DFT results

| Crystal | Symmetry | System | Method | Remark | Result |
|---|---|---|---|---|---|
| Al/W co-substituted ZrO2 (monoclinic, P21/c) with cation fractions of 12.5% and 6.25%, respectively | - | cell and ions relaxed to zero stress, single Zr26Al4W2O64 SQS cell | r2SCAN+rVV10 | - | mean Bader charge of Al 2.59 e; mean Bader charge of Zr 2.68 e; mean Bader charge of W 3.12 e; mean Bader charge of O -1.35 e |
| cyclo[CH(SiCl2)CHCHCHCH]* → cyclo[CH(SiCl)CHCHCHCH]* + Cl* on Si-terminated RhSi(011) (MnP type, b < a < c) | - | - | optB88-vdW//rev-vdW-DF2 | the same calculation in rev-vdW-DF2 missed its lab check | activation barrier from the adsorbed reactant 0.42 eV |
| a-InGaZnO4 (6.9 OH/nm²) | - | N atom (bonded to 2 C and Hf; one of 2 alike) of intact adsorbed HfCp(NMe2)3, 0.86 nm⁻² coverage | PBEsol ΔSCF on r2SCAN+rVV10 geometries | not checked against measurements; one small patch, and a learned potential made the glass; the surface is metastable, as it has a lower form | core-level N 1s binding-energy shift (relative to N bonded to 2 C and Hf in gaseous HfCp(NMe2)3) -0.18 eV |
| TiAl3 | I4/mmm | Ag migration by the vacancy mechanism, on Al's site, paired with a vacancy of Al | r2SCAN | not checked against measurements; the host rearranges differently round the pair and the lone vacancy | solute-vacancy binding energy (positive if they attract) 0.32 eV |
| wurtzite AlN | P63mc | C on N's site next to interstitial H, charge +1, spin 1/2, about Cs symmetry, nucleus: Al with 3 N at 1.87 to 1.88 Å and 1 C at 2.00 Å, 2.0 Å from the atom with the most spin | DD-PBE0 on HSE06 geometries | the isotropic part lacks core polarization | isotropic ²⁷Al hyperfine coupling a -20.5 MHz; axial ²⁷Al hyperfine coupling b (A∥ = a + 2b) -0.21 MHz |
| α-cristobalite SiO2(101) with 4.9 Q³ silanols/nm² | - | surface O atom (bonded to Si, and to In of the adsorbate; accepting an H bond from O; 0.3 Å below the adsorbate-free surface's top heavy atom) beside the adsorbed product of the step O-InMe2* + O3 → O-InMe(CH2-OOOH)* (earlier: InMe3 binds at O-H and loses Me as CH4), 0.61 nm⁻² coverage | HSE06 ΔSCF on r2SCAN+rVV10 geometries | its lab check passed, but had no case like this; the product may have lower forms | core-level O 1s binding energy (from the vacuum level of the adsorbate-free surface, calibrated to one measured line) 536.46 eV; core-level O 1s binding-energy shift (relative to the substrate's own line) -1.49 eV |
| Si(111):H (one H per top-layer Si) | - | reaction Si-H* + SiCl4 → Si-SiCl3* + HCl (ligand exchange on a hydrogen-ended surface), 1.15 nm² surface cell | HSE06-D3(BJ)//r2SCAN+rVV10 with a ωB97M-V cluster correction | not checked against measurements | activation barrier (from the adsorbed state) 2.95 eV; transition-state energy (relative to the separated reactants) 2.58 eV; reverse barrier (from the adsorbed products) 2.36 eV; overall barrier (largest rise from any state to a later one, desorption included) 2.95 eV |
| clean Ge(100)-p(2×2) with buckled dimers | - | reaction SiCl4 → SiCl3* + Cl*, 1.28 nm² surface unit cell | r2SCAN+rVV10 | this method missed its lab check on barriers; a lower path may exist | activation barrier (from the adsorbed state) 0.44 eV; transition-state energy (relative to the separated reactants) 0.01 eV |
| monoclinic (P21/c) ZrO2 with Y on 6.25% of the cation sites and compensating vacancies on 1.56% of the O sites | - | stress-free, one quasi-random Zr30Y2O63 cell | r2SCAN | not checked against measurements | theoretical band gap (counting any defect levels) 4.1 eV |
| one H2O molecule on free-standing pristine monolayer InSe | - | - | HSE06-D3(BJ) on r2SCAN+rVV10 geometries | r2SCAN+rVV10 missed its lab check on the few such cases measured; bonds of the sheet break open; an electronic state is unsure; partly strain, at r2SCAN+rVV10's lattice constant | barrier from its well within the opening to the highest point of its way through 0.73 eV |
| amorphous indium gallium zinc oxide with an atomic ratio of In:Ga:Zn = 1:3:6 | - | Zn atom (bonded to 3 O and 1 H; to 4 O without the defect; 1.74 Å from the defect) at an O vacancy holding one H (charge +1; as H on metal; the missing O was bonded to 1 Ga and 3 Zn; nearest metals Zn at 1.8 Å, Zn at 1.9 Å, Zn at 2.3 Å, Ga at 2.8 Å and Zn at 3.3 Å) | r2SCAN | such values missed their lab check; a learned potential made the glass | quadrupole coupling C_Q of ⁶⁷Zn -15.2 MHz; field-gradient asymmetry η 0.85 |
| gas-phase reaction Cu(dmap)2 + NH3 → Cu(NH2)(dmap) + Hdmap | - | dmap: 1-dimethylamino-2-propoxo | ωB97M-V//PBE0-D3(BJ) | not checked against measurements; the saddle lies below the separated products; the barrier from the reactants' complex may be much higher | activation enthalpy at 298 K (one step, from separated reactants) 40.9 kJ/mol; Gibbs energy of activation at 298 K and 1 bar (one step, from separated reactants) 90 kJ/mol; Gibbs energy of activation at 500 K and 1 bar (one step, from separated reactants) 123 kJ/mol; Gibbs energy of activation at 700 K and 1 bar (one step, from separated reactants) 156 kJ/mol |
| a-HfO2 (6.7 OH/nm²) | - | reaction [C2H3O2]* + Hf(OtBu)4 → OtBu* + [C2H3O2]Hf(OtBu)3* (Hf(OtBu)4 = tetrakis(tert-butoxo)hafnium) at a full inhibitor layer of acetic acid (bound by AcOH + OH* → C2H3O2* + H2O; 6.7 per nm²), less one molecule per cell,, 1.19 nm² surface unit cell | r2SCAN+rVV10 | not checked against measurements; crowded by its periodic images; from a constrained structure, not a true saddle; one patch of a glass that a learned potential made; other bonds change too | activation barrier (from the adsorbed state) 1.79 eV |
| β-silicon nitride | - | H–H defect pair (H_i–H_i), charge -1, spin 1/2, about Cs symmetry, nucleus: Si with 4 N at 1.71 to 1.73 Å, 3.13 Å from the atom with the most spin, mean of 2 alike | DD-PBE0 on HSE06 geometries | this charge is never the stable one; the isotropic part lacks core polarization | isotropic ²⁹Si hyperfine coupling a -87.3 MHz; axial ²⁹Si hyperfine coupling b (A∥ = a + 2b) -3.81 MHz |
| SiHCH3(a) → CH3(a) + SiH(a), NiSi(111), Ni/Si termination | - | - | rev-vdW-DF2 | - | C-Si distance in the transition state (breaking bond) 2.19 Å; magnitude of the transition state's imaginary frequency (rigid slab) 253 cm-1; net Bader charge on the adsorbate in the transition state -0.15 e; zero-point correction to the forward barrier -0.04 eV |
| Al-doped tetragonal (P42/nmc) ZrO2 with Al on 6.25% of cation sites and compensating vacancies on 1.56% of O sites | - | Zr30Al2O63 SQS supercell, one configuration, matched to the polar phase's (111) plane at -3% biaxial strain, own lowest-energy orientation | LDA | the same calculation in r2SCAN+rVV10 missed its lab check | energy relative to the antipolar Pbca film -55.2 meV per formula unit |
| Mo | Im-3m | free-standing 0.73 nm thick (111) film, 8 atomic layers, with 5.8 F atoms/nm² adsorbed in an ordered layer on the top face, 300 K, current along [1-21] | r2SCAN | not checked against measurements | ballistic conductance per width (Fermi level shifted by -0.2 eV) 5.81 G₀/nm; ballistic conductance per width (Fermi level shifted by -0.1 eV) 5.94 G₀/nm; ballistic conductance per width (Fermi level shifted by +0.1 eV) 5.15 G₀/nm; ballistic conductance per width (Fermi level shifted by +0.2 eV) 3.47 G₀/nm |
| the aqueous cleavage of the Si-N bond of Si(NH2)2F-NHSiH3 (a cluster model of silicon nitride) by H2SO4 | - | 3 further explicit waters, etchant at 1 mol/L, its parts already together, associative path | r2SCAN-D4/SMD//B3LYP-D4 | this method missed its lab check; in ωB97M-V/SMD it lies below a neighboring minimum, so is no barrier from that side | Gibbs energy of the second transition state relative to the separated reactants (H transfer, 25 °C) -41.4 kJ/mol; Gibbs energy of the third transition state relative to the separated reactants (H transfer, 25 °C) -58.7 kJ/mol; Gibbs energy of the fifth transition state relative to the separated reactants (H transfer, 25 °C) -76.1 kJ/mol |
| the gas-phase dissociative electron attachment e⁻ + SiH(NHtBu) → SiH⁻ + NHtBu | - | - | PBE0-D3(BJ)//ωB97X-D3(BJ) | not checked against measurements | thermochemical threshold energy at 0 K 2.87 eV |
| Ge(001)-(2×1):H (H-capped apart from the reacting sites, first atom dimer-bonded to one B) | - | reaction Cl* + H* → HCl(g) (recombinative desorption) at neighbouring atoms of two dimers in one row (Ge-Cl and Ge-H), H-free B, 2.56 nm² cell | r2SCAN+rVV10 | - | zero-point correction to the reaction energy (to the separated products) -0.06 eV |
| SiCl4 on clean Ir(111) | - | molecularly adsorbed at 0.98 per nm² | rev-vdW-DF2 | at best metastable, as a reacted form is lower in r2SCAN+rVV10 | shortest bond from adsorbate Si to surface Ir 2.35 Å |
| t-zirconia | - | N incorporated on the O sublattice (N_O) | r2SCAN with HSE06 band edges | the host's gap may be too narrow; this method missed its lab check | transition level above valence band (+2/+1) 2.27 eV; transition level below conduction band (+2/+1) 3.44 eV; transition level above valence band (+1/-1) 2.32 eV; transition level below conduction band (+1/-1) 3.39 eV |
| ion-pair production in the gas phase (e + RuO3F → RuO2F⁺ + O⁻ + e) | - | - | PBE0-D3(BJ)//ωB97X-D3(BJ) | not checked against measurements; the double hybrid and the other functionals disagree; a ground state's spin is unsure | thermochemical threshold energy at 0 K 12.63 eV |
| HNMe2 adsorbed on hydroxylated wurtzite ZnO(10-10), with 3.0 terminal OH, 3.0 bridging OH and 3.0 H2O per nm² | - | coverage 0.75 per nm², intact | HSE06-D3//r2SCAN+rVV10 | not checked against measurements | adsorption energy (negative if bound) -0.75 eV |